[r2SCAN] SrO2 (space group C2/c), -1.5% biaxial strain in the (001) plane: longest center-to-vertex distance in the O coordination polyhedron = 1.500 Å, lattice strain Δd/d0 of the (001) planes = 1.236 %
[PBEsol] MoAu (space group Pmmn): formation energy per atom = 0.18 eV/atom
[PET-OMat-S (machine-learned potential)] tetragonal SnSc2Mg (space group P4/mmm): GH = 38.31 GPa, isotropic Young's modulus in the Voigt–Reuss–Hill (VRH) scheme = 95.78 GPa, elastic stiffness c11 = 110.7 GPa, elastic stiffness c12 = 30.29 GPa, elastic stiffness c13 = 50.97 GPa, elastic stiffness c33 = 89.25 GPa
[BEEF-vdW] MgAgZn2 (space group Cmmm): density of states N(E) averaged over approximately EF ± 0.2 eV = 0.304 states/eV per atom, mean Fermi velocity ⟨vF⟩ = 10.58 10⁵ m/s
[HSE06] HgAlSI (space group P3m1): volume per atom = 32.6 Å3/atom
[r²SCAN+D3(BJ)] rhombohedral niobium diselenide (space group R-3m): density of states N(E) averaged over approximately EF ± 0.4 eV = 0.529 states/eV per atom, Γ-point frequency of the computational cell's topmost phonon branch = 312.5 cm^-1
[r2SCAN] tetragonal AlCuRu2 (space group P4/mmm): formation energy per atom = -0.16 eV/atom
[PBEsol+DMFT] cubic RuMoTi2 (space group Fm-3m): calculated E_gap = 0.00 eV